Crystal & Symmetry & measured & Functional & Result \\
\hline
AgI6Np & C2/m, #12 & - & r2SCAN+rVV10 & mean atomic volume 39.4 Å³/atom \\
Ca4N8Ta3Ti & R-3m, #166 & - & DFT (r2SCAN) & compression modulus 207 GPa \\
In2Te3U & C2/m, #12 & - & r2SCAN+rVV10 & magnetization 0.13 T; spin polarization at the Fermi level 13 % \\
Ge2TaTi2 & P4/mbm, #127 & - & DFT (r2SCAN) & ħω_p 3.34 eV; rms electron group velocity at EF 3.97 ×10⁵ m/s; λ × ρ0 18.4 ×10⁻¹⁶ Ω m²; minimum plasma frequency 3.07 eV; maximum plasma frequency 3.81 eV; resistivity scaling figure of merit ρλ for the best axis 13.3 ×10⁻¹⁶ Ω m² \\
Ca2Cu3AgSn4 & P-4m2 & - & DFT (r2SCAN) & Fermi-level DOS including spin-orbit effects 0.36 per eV per atom \\
BiSc2Se & R3m, #160 & - & DFT (r2SCAN) & n(Se 4p) per atom summed over filled states 4.7; selenium 4p band centre (filled states only, Fermi level at zero) -4.94 eV \\
Ca4CuAgN2 & Amm2 & - & DFT (r2SCAN) & CIE 1976 lightness 71; CIE a* 5; CIELAB b* (+ yellow, − blue) -3; CIELAB chroma C* 6 \\
C19H15N3O2 & P-1 & - & r2SCAN+rVV10 & average QTAIM atomic volume of C 9.7 Å^3; average QTAIM atomic volume of H 6.6 Å^3; average QTAIM atomic volume of O 14.3 Å^3; average QTAIM atomic volume of N 15.5 Å^3 \\
As2PSb & Pm, #6 & - & hybrid DFT (HSE06) & bandgap calculated with spin–orbit coupling (SOC) 0.00 eV \\
tantalum pentafluoride & C2/m, #12 & density = 4.981 g/cm³, formation enthalpy = -1904 kJ/mol, or -3.289 eV/atom (monoclinic) & r2SCAN+rVV10 & formation energy relative to the convex hull 0.0 meV atom⁻¹; cohesive energy 5.62 eV atom⁻¹; theoretical density 5.77 g cm⁻³; formation energy with SOC -3.485 eV atom⁻¹ \\
AlCo28 & I-43m, #217 & - & DFT (r2SCAN) & principal EFG component Vzz at the Al site 0.00 ×10²¹ V/m² \\
Ca4PdAg3 & Pmm2 & - & DFT (r2SCAN) & interband imaginary permittivity ε″ at 3 eV 4.1; interband imaginary permittivity ε″ at 5 eV 2.9 \\